Calculated properties

crystal; space group; case; method; result; expt.
VNi3P3; Pnma; -; r2SCAN+rVV10; "ρ 6.26 g/cm^3; cohesive energy (E_coh) 4.92 eV atom⁻¹; electronic density of states at the Fermi level N(EF) 0.344 per eV per atom"; -
Ni2Pd3; I4/mmm; -; r²SCAN; "ρ 10.86 g/cm^3; cohesive energy (E_coh) 4.31 eV atom⁻¹; electronic density of states at the Fermi level N(EF) 1.051 per eV per atom"; -
Li3MnBiTe; R-3m; -; r2SCAN+rVV10; "ρ 4.86 g/cm^3; decomposition energy ΔEd (compound minus competing phases) 69 meV/atom; cohesive energy (E_coh) 2.92 eV atom⁻¹"; -
Ba3InGaP4; P212121; no spin; r²SCAN; "ρ 4.64 g/cm^3; cohesive energy (E_coh) 3.78 eV atom⁻¹"; -
Sc3Co2Pd4Sn3; I4/mmm; -; r²SCAN; "ρ 8.56 g/cm^3; decomposition energy ΔEd (compound minus competing phases) 16 meV/atom; cohesive energy (E_coh) 4.70 eV atom⁻¹; electronic density of states at the Fermi level N(EF) 0.40 per eV per atom"; -
Sc6TcO12; R-3; -; r²SCAN; "ρ 4.34 g/cm^3; cohesive energy (E_coh) 6.74 eV atom⁻¹"; -
MgBe8C3N2; I-4m2; -; r²SCAN; "ρ 2.57 g/cm^3; decomposition energy ΔEd (compound minus competing phases) 32 meV/atom; cohesive energy (E_coh) 5.20 eV atom⁻¹"; -
Sr3VO5; Imma; -; r2SCAN+U; "ρ 4.29 g/cm^3; decomposition energy ΔEd (compound minus competing phases) 94 meV/atom"; -
Nb2SeO6; C2; -; r2SCAN+rVV10; "ρ 4.92 g/cm^3; decomposition energy ΔEd (compound minus competing phases) 30 meV/atom; cohesive energy (E_coh) 6.08 eV atom⁻¹"; -
BaNiTe3; P-1; -; r²SCAN; "ρ 5.81 g/cm^3; decomposition energy ΔEd (compound minus competing phases) 164 meV/atom; cohesive energy (E_coh) 3.52 eV atom⁻¹; electronic density of states at the Fermi level N(EF) 0.30 per eV per atom"; -
Sr2Lu2O5; P2_1/m; -; r²SCAN; "ρ 7.55 g/cm^3; decomposition energy ΔEd (compound minus competing phases) 33 meV/atom; cohesive energy (E_coh) 6.39 eV atom⁻¹"; -
Co2Ga2Ge; P-3m1; -; r²SCAN; "ρ 8.25 g/cm^3; cohesive energy (E_coh) 3.95 eV atom⁻¹; electronic density of states at the Fermi level N(EF) 0.609 per eV per atom"; -
thorium(IV) carbide (ThC); P6_3/mmc; -; r²SCAN; "ρ 10.59 g/cm^3; decomposition energy ΔEd (compound minus competing phases) 42 meV/atom; cohesive energy (E_coh) 7.15 eV atom⁻¹; electronic density of states at the Fermi level N(EF) 0.42 per eV per atom"; "ThC (Fm-3m): cohesive energy 1435 kJ/mol (heats of formation); ThC (NaCl type, Fm-3m): density 10.67 g/cm³ (X-ray density)"
Ca3CSe; P3m1; spin-unpolarized; r²SCAN; "ρ 2.52 g/cm^3; cohesive energy (E_coh) 4.25 eV atom⁻¹; electronic density of states at the Fermi level N(EF) 0.341 per eV per atom"; -
HfCrSn2; P4/nmm; spin-unpolarized; r²SCAN; "ρ 9.94 g/cm^3; cohesive energy (E_coh) 3.97 eV atom⁻¹; electronic density of states at the Fermi level N(EF) 0.852 per eV per atom"; -
Cs2XeF6; Cmce; -; r²SCAN; "ρ 4.04 g/cm^3; decomposition energy ΔEd (compound minus competing phases) 161 meV/atom; cohesive energy (E_coh) 2.30 eV atom⁻¹"; -
iron orthovanadate (FeVO4); P2_1; -; r2SCAN+U; ρ 4.65 g/cm^3; FeVO4 (P-1): density 3650 kg/m³
Co4Pd6Pt4Be; I4/mmm; -; r²SCAN; "ρ 13.64 g/cm^3; decomposition energy ΔEd (compound minus competing phases) 36 meV/atom; cohesive energy (E_coh) 4.82 eV atom⁻¹; electronic density of states at the Fermi level N(EF) 0.83 per eV per atom"; -
half-Heusler MnCoSb; -; -; r²SCAN; "ρ 7.84 g/cm^3; decomposition energy ΔEd (compound minus competing phases) 48 meV/atom; cohesive energy (E_coh) 3.64 eV atom⁻¹; electronic density of states at the Fermi level N(EF) 0.68 per eV per atom"; -
Ge3Se7; Cc; -; r²SCAN; "ρ 4.26 g/cm^3; decomposition energy ΔEd (compound minus competing phases) 11 meV/atom; cohesive energy (E_coh) 3.21 eV atom⁻¹"; Ge3Se7 (amorphous, glass): density 4.277 g/cm³ (ultrasonic)
Mg2Ga2O3; Pm; -; r²SCAN; "ρ 4.92 g/cm^3; decomposition energy ΔEd (compound minus competing phases) 64 meV/atom; cohesive energy (E_coh) 4.67 eV atom⁻¹; electronic density of states at the Fermi level N(EF) 0.06 per eV per atom"; -
Mn2Al3; I4/mmm; spin-unpolarized; r2SCAN+rVV10; "ρ 4.89 g/cm^3; cohesive energy (E_coh) 3.44 eV atom⁻¹; electronic density of states at the Fermi level N(EF) 1.649 per eV per atom"; -
WMnB4; R-3m; -; r²SCAN; "ρ 9.21 g/cm^3; decomposition energy ΔEd (compound minus competing phases) 30 meV/atom; cohesive energy (E_coh) 6.33 eV atom⁻¹; electronic density of states at the Fermi level N(EF) 0.26 per eV per atom"; -
Au2Hf2O5; C2; -; r²SCAN; "ρ 10.97 g/cm^3; decomposition energy ΔEd (compound minus competing phases) 113 meV/atom; cohesive energy (E_coh) 6.20 eV atom⁻¹"; -
CoRhZrTe6; P-31c; -; r2SCAN+rVV10; "ρ 6.97 g/cm^3; decomposition energy ΔEd (compound minus competing phases) 118 meV/atom; cohesive energy (E_coh) 3.99 eV atom⁻¹; electronic density of states at the Fermi level N(EF) 0.42 per eV per atom"; -
YBiIrO5; P4/nmm; -; r2SCAN+rVV10; "ρ 8.19 g/cm^3; decomposition energy ΔEd (compound minus competing phases) 221 meV/atom; cohesive energy (E_coh) 5.41 eV atom⁻¹; electronic density of states at the Fermi level N(EF) 0.32 per eV per atom"; -
MgCrSb; P4/nmm; -; r2SCAN+rVV10; "ρ 5.26 g/cm^3; decomposition energy ΔEd (compound minus competing phases) 29 meV/atom; cohesive energy (E_coh) 3.06 eV atom⁻¹; electronic density of states at the Fermi level N(EF) 0.07 per eV per atom"; -
Ti2W8Fe5; P4_2/mnm; -; GGA-PBEsol; "ρ 14.75 g/cm^3; decomposition energy ΔEd (compound minus competing phases) 88 meV/atom; electronic density of states at the Fermi level N(EF) 0.96 per eV per atom"; -
ReSi3; Fddd; spin-unpolarized; r²SCAN; "ρ 7.83 g/cm^3; cohesive energy (E_coh) 5.46 eV atom⁻¹; electronic density of states at the Fermi level N(EF) 0.276 per eV per atom"; -
HgNiO2; P6_3/mmc; -; r2SCAN+U; "ρ 9.34 g/cm^3; decomposition energy ΔEd (compound minus competing phases) 13 meV/atom"; -
CaRuSb2Te6; P2/m; -; r²SCAN; "ρ 5.97 g/cm^3; decomposition energy ΔEd (compound minus competing phases) 54 meV/atom; cohesive energy (E_coh) 3.22 eV atom⁻¹"; -
ZnNbF6; P2_1/c; -; r2SCAN+rVV10; "ρ 5.06 g/cm^3; decomposition energy ΔEd (compound minus competing phases) 9 meV/atom; cohesive energy (E_coh) 4.75 eV atom⁻¹"; -